{"formula": "diffusion of the Al vacancy along the coincidence interface of NiAl(110) with Si-terminated 3C-SiC(111)", "case": "matched at 10:14 surface cells, rotated by 10.9°, SiC strained by 1.4% and -0.6%", "xc": "DFT (PBEsol)", "remark": "the same calculation in r2SCAN missed its lab check; an idealized interface", "energy of the defect at the boundary minus that of the same defect in bulk NiAl [eV]": -0.42}
{"formula": "a shorted capacitor of wurtzite AlN (0001) between Al(001) electrodes", "case": "8 cation planes thick, fcc Al strained to fit the film, abrupt single-domain model", "xc": "LDA on r2SCAN+rVV10 geometries", "remark": "the same calculation in r2SCAN+rVV10 missed its lab check; an electrode reconstructed; includes any change in the interface's bonding", "change in electron Schottky barrier height on polarization reversal (P away from minus toward the electrode) [eV]": 0.00}
{"formula": "an isolated pair of neutral He and Sr atoms", "case": "lowest electronic state found, spin-unrestricted", "xc": "scalar-relativistic CCSD(T)", "remark": "unlike r2SCAN's", "excess of α over β electrons at an interatomic distance of 0.07 Å": 2, "excess of α over β electrons at an interatomic distance of 0.1 Å": 0.00, "excess of α over β electrons at an interatomic distance of 0.125 Å": 0.00, "excess of α over β electrons at an interatomic distance of 0.15 Å": 0.00, "excess of α over β electrons at an interatomic distance of 0.4 Å": 0.00, "excess of α over β electrons at an interatomic distance of 0.45 Å": 0.00}
{"formula": "unsupported (-111) nanosheet comprising 5 cationic layers of m-Hf0.5Zr0.5O2 (P21/c)", "case": "hafnium and zirconium occupying alternate planes, 2 H2O added to each face of the 44 Å² cell", "xc": "r2SCAN+rVV10", "remark": "not checked against measurements", "tensile (+) or compressive (−) surface stress along the cell's 6.73 Å axis [N/m]": 1.79, "diagonal component of the surface stress tensor perpendicular to the 6.73 Å lattice vector (tension taken as positive) [N/m]": 2.14, "absolute shear surface stress along the 6.73 Å lattice vector [N/m]": 0.65}
{"formula": "gas-phase reaction WF4 → WF3 + F", "xc": "CCSD(T)//PBE0-D3(BJ)", "reaction enthalpy at 298 K [kJ mol⁻¹]": 524.1}
{"formula": "Σ61 (650)[001] symmetric tilt grain boundary in fcc Al", "xc": "DFT (PBEsol)", "remark": "not checked against measurements", "work of separation, W_sep [J/m2]": 2.01}
{"formula": "Si(111):H (1 H per top Si) + 3.5 HCl/nm²", "case": "recoil ejection of SiCl3 from the surface, T = 0 K, supercell area 1.15 nm², outward normal recoil of the whole SiCl3 species, with its Si atom 1.10 Å deeper than the topmost atom and 1 Si–Si bond to the surface", "xc": "r2SCAN molecular dynamics", "remark": "this method missed its lab check on differences between elements' cohesive energies; the threshold for a recoil of one of its atoms alone could be quite different", "minimum recoil kinetic energy needed to escape the surface [eV]": 3.77, "recoil threshold in units of the frozen-atom removal energy": 1.35}
{"formula": "methylated amorphous SiO2 (a model of SiOCH), with 2.8 Si-CH3 and 1.4 OH per nm²", "case": "reaction Si(nBu)(OH)3 → C4H11O3Si* + H* (by O-H scission, opening one of the surface's Si-O bonds; Si(nBu)(OH)3 = butyltrihydroxysilane), 1.45 nm² cell", "xc": "HSE06-D3(BJ)//r2SCAN+rVV10", "remark": "r2SCAN+rVV10 missed its lab check on barriers; one patch of a glass that a learned potential made; the slab may have a lower form", "ΔE‡ (from the adsorbed state) [eV]": 0.88, "ΔETS (vs. separated reactants) [eV]": -0.36}
{"formula": "single Ar atom on a pristine freestanding h-BN monolayer", "case": "translocation transition state", "xc": "HSE06-D3(BJ) on r2SCAN+rVV10 geometries", "remark": "bonds of the sheet break open", "calculated occupied–unoccupied gap at the Brillouin-zone centre (72-atom periodic sheet) [eV]": 3.68}
{"formula": "NH3-covered Si/Ti-terminated C54-TiSi2(131) (a < b < c setting)", "case": "periodic surface cell of 1.11 square nanometres", "xc": "optB88-vdW//rev-vdW-DF2", "remark": "not checked against measurements; at best metastable in rev-vdW-DF2; a forced packing, past saturation", "average adsorption energy per adsorbate at a coverage of 7.2 nm⁻² (negative if bound) [eV]": -0.56}
{"formula": "V_Si near the interface of 4H-SiC with SiO2 on both polar c-plane faces", "case": "0.7 Å into the 4H-SiC from interface 1, the Si face, (0001), of 4H-SiC against SiO2, at a site bonded to 3 C + 1 O", "xc": "TASK", "remark": "one site in one model; not converged with the cell's size; the same calculation in HSE06 missed its lab check", "thermodynamic transition level ε(-2/-3) relative to the 4H-SiC valence band maximum [eV]": 2.47}
{"formula": "vacuum-separated ZrO2 (101) slab containing 8 cation planes and constructed from the tetragonal structure (space group P42/nmc)", "case": "indexing cell: 3.6 × 3.6 × 5.2 Å, adsorbates: none", "xc": "r2SCAN+rVV10", "remark": "not checked against measurements", "surface formation energy (mean of both faces) [J/m2]": 1.46, "ΔE vs. bulk monoclinic (P21/c) [meV per cation]": 320.3, "ΔE_bulk of the parent phase relative to the m-phase (P21/c) [meV per cation]": 60.9, "abs(E_vac(top face) − E_vac(bottom face)) [eV]": 0.00}